Computed values

| Formula | Space group | Method | Result |
|---|---|---|---|
| cubic PdAs3 | Im-3 | r2SCAN | plasma frequency 3.18 eV; rms Fermi velocity 3.72 ×10⁵ m/s; resistivity times mean free path 19.9 ×10⁻¹⁶ Ω m² |
| Ag2In2Bi | P4/mbm | r2SCAN | plasma frequency 6.40 eV; rms Fermi velocity 10.2 ×10⁵ m/s; resistivity times mean free path 12.8 ×10⁻¹⁶ Ω m²; lowest plasma frequency 5.95 eV; highest plasma frequency 7.21 eV; resistivity times mean free path along best axis 10.2 ×10⁻¹⁶ Ω m² |
| TaNb6Al | Pm-3 | r2SCAN | plasma frequency 3.03 eV; rms Fermi velocity 2.79 ×10⁵ m/s; resistivity times mean free path 16.2 ×10⁻¹⁶ Ω m² |
| Ba5In2Al3Sn | P-6m2 | r2SCAN | plasma frequency 2.23 eV; rms Fermi velocity 4.57 ×10⁵ m/s; resistivity times mean free path 49.5 ×10⁻¹⁶ Ω m²; lowest plasma frequency 1.98 eV; highest plasma frequency 2.34 eV; resistivity times mean free path along best axis 45.4 ×10⁻¹⁶ Ω m² |
| cubic CaCo4As12 | Im-3 | r2SCAN | plasma frequency 2.03 eV; rms Fermi velocity 2.90 ×10⁵ m/s; resistivity times mean free path 38.8 ×10⁻¹⁶ Ω m²; spin polarisation of current 97 % |
| cubic ScZrMn4 | F-43m | r2SCAN | plasma frequency 2.87 eV; rms Fermi velocity 2.73 ×10⁵ m/s; resistivity times mean free path 17.3 ×10⁻¹⁶ Ω m² |
| orthorhombic Sr2SnGeSe5 | Cmc21 | r²SCAN+rVV10 | plasma frequency 1.37 eV; rms Fermi velocity 3.36 ×10⁵ m/s; resistivity times mean free path 96.3 ×10⁻¹⁶ Ω m²; lowest plasma frequency 1.11 eV; highest plasma frequency 1.74 eV; resistivity times mean free path along best axis 63.9 ×10⁻¹⁶ Ω m² |
| hexagonal SrZn2Ga3 | P6/mmm | r2SCAN | plasma frequency 7.39 eV; rms Fermi velocity 11.2 ×10⁵ m/s; resistivity times mean free path 10.5 ×10⁻¹⁶ Ω m²; lowest plasma frequency 7.34 eV; highest plasma frequency 7.48 eV; resistivity times mean free path along best axis 10.4 ×10⁻¹⁶ Ω m² |
| Ti4WAl3 | P4/mmm | r2SCAN | plasma frequency 2.21 eV; rms Fermi velocity 1.89 ×10⁵ m/s; resistivity times mean free path 20.5 ×10⁻¹⁶ Ω m²; lowest plasma frequency 2.20 eV; highest plasma frequency 2.25 eV; resistivity times mean free path along best axis 20.4 ×10⁻¹⁶ Ω m² |
| orthorhombic TaNbP | Pnma | r2SCAN | plasma frequency 4.06 eV; rms Fermi velocity 4.43 ×10⁵ m/s; resistivity times mean free path 14.5 ×10⁻¹⁶ Ω m²; lowest plasma frequency 3.54 eV; highest plasma frequency 4.78 eV; resistivity times mean free path along best axis 11.3 ×10⁻¹⁶ Ω m² |
| MgNbNi2 | P4/mmm | r2SCAN | plasma frequency 5.14 eV; rms Fermi velocity 4.83 ×10⁵ m/s; resistivity times mean free path 9.46 ×10⁻¹⁶ Ω m²; lowest plasma frequency 4.20 eV; highest plasma frequency 5.55 eV; resistivity times mean free path along best axis 7.80 ×10⁻¹⁶ Ω m² |
| La2TiPd3Sb4 | P-4m2 | r2SCAN | plasma frequency 2.79 eV; rms Fermi velocity 4.32 ×10⁵ m/s; resistivity times mean free path 36.1 ×10⁻¹⁶ Ω m²; lowest plasma frequency 0.96 eV; highest plasma frequency 3.34 eV; resistivity times mean free path along best axis 26.6 ×10⁻¹⁶ Ω m² |
| Y2OS | P4/nmm | r2SCAN | plasma frequency 1.46 eV; rms Fermi velocity 3.40 ×10⁵ m/s; resistivity times mean free path 88.6 ×10⁻¹⁶ Ω m²; lowest plasma frequency 1.17 eV; highest plasma frequency 1.90 eV; resistivity times mean free path along best axis 52.2 ×10⁻¹⁶ Ω m² |
| orthorhombic Zr6NbAu5 | Cmmm | r2SCAN | plasma frequency 3.56 eV; rms Fermi velocity 3.24 ×10⁵ m/s; resistivity times mean free path 13.5 ×10⁻¹⁶ Ω m²; lowest plasma frequency 3.26 eV; highest plasma frequency 4.05 eV; resistivity times mean free path along best axis 10.7 ×10⁻¹⁶ Ω m² |
| monoclinic Pa6C5H | C2/m | r2SCAN | plasma frequency 4.28 eV; rms Fermi velocity 4.25 ×10⁵ m/s; resistivity times mean free path 12.1 ×10⁻¹⁶ Ω m²; lowest plasma frequency 4.12 eV; highest plasma frequency 4.37 eV; resistivity times mean free path along best axis 11.6 ×10⁻¹⁶ Ω m² |
| rhombohedral Y2SeS | R3m | r2SCAN | plasma frequency 1.26 eV; rms Fermi velocity 3.46 ×10⁵ m/s; resistivity times mean free path 113 ×10⁻¹⁶ Ω m²; lowest plasma frequency 1.01 eV; highest plasma frequency 1.37 eV; resistivity times mean free path along best axis 95.9 ×10⁻¹⁶ Ω m² |
| monoclinic La4IrSn2 | C2/m | r2SCAN | plasma frequency 2.35 eV; rms Fermi velocity 2.58 ×10⁵ m/s; resistivity times mean free path 24.8 ×10⁻¹⁶ Ω m²; lowest plasma frequency 2.03 eV; highest plasma frequency 2.84 eV; resistivity times mean free path along best axis 17.9 ×10⁻¹⁶ Ω m² |
| orthorhombic CaRu2Si2 | Fddd | r2SCAN | plasma frequency 1.58 eV; rms Fermi velocity 2.97 ×10⁵ m/s; resistivity times mean free path 65.6 ×10⁻¹⁶ Ω m²; lowest plasma frequency 1.06 eV; highest plasma frequency 2.14 eV; resistivity times mean free path along best axis 38.3 ×10⁻¹⁶ Ω m² |
| tetragonal Ba2Au3SnGe4 | P-4m2 | r2SCAN | plasma frequency 3.43 eV; rms Fermi velocity 5.50 ×10⁵ m/s; resistivity times mean free path 24.6 ×10⁻¹⁶ Ω m²; lowest plasma frequency 1.89 eV; highest plasma frequency 3.98 eV; resistivity times mean free path along best axis 18.8 ×10⁻¹⁶ Ω m² |
| orthorhombic Au5Al4 | Immm | r2SCAN | plasma frequency 5.58 eV; rms Fermi velocity 9.48 ×10⁵ m/s; resistivity times mean free path 15.7 ×10⁻¹⁶ Ω m²; lowest plasma frequency 4.41 eV; highest plasma frequency 6.73 eV; resistivity times mean free path along best axis 11.3 ×10⁻¹⁶ Ω m² |
| tetragonal Ag2ZnInS4 | I-4 | r2SCAN | plasma frequency 2.17 eV; rms Fermi velocity 2.34 ×10⁵ m/s; resistivity times mean free path 27.5 ×10⁻¹⁶ Ω m²; lowest plasma frequency 2.16 eV; highest plasma frequency 2.18 eV; resistivity times mean free path along best axis 26.2 ×10⁻¹⁶ Ω m² |
| trigonal LiYCu2As2 | P-3m1 | r2SCAN | plasma frequency 1.58 eV; rms Fermi velocity 5.75 ×10⁵ m/s; resistivity times mean free path 117 ×10⁻¹⁶ Ω m²; lowest plasma frequency 1.56 eV; highest plasma frequency 1.61 eV; resistivity times mean free path along best axis 112 ×10⁻¹⁶ Ω m² |
| V2Mo5Cr | Pbam | r2SCAN | plasma frequency 5.65 eV; rms Fermi velocity 6.43 ×10⁵ m/s; resistivity times mean free path 10.7 ×10⁻¹⁶ Ω m²; lowest plasma frequency 4.91 eV; highest plasma frequency 6.08 eV; resistivity times mean free path along best axis 9.37 ×10⁻¹⁶ Ω m² |
| SrPd2AuGe | P4/nmm | r2SCAN | plasma frequency 4.10 eV; rms Fermi velocity 5.90 ×10⁵ m/s; resistivity times mean free path 18.4 ×10⁻¹⁶ Ω m²; lowest plasma frequency 3.72 eV; highest plasma frequency 4.77 eV; resistivity times mean free path along best axis 13.2 ×10⁻¹⁶ Ω m² |